Calculated properties

PBE+D3(BJ) predicts that Re4S3Se3Te2 in Pm has a crystal density of 9.291 g cm⁻³, an average distance from each atom to its closest neighbor of 2.465 Å, a cell length a of 5.926 Å, a b of 3.129 Å, a c-axis lattice parameter of 12.85 Å and a conventional unit-cell parameter β of 90.40 degrees.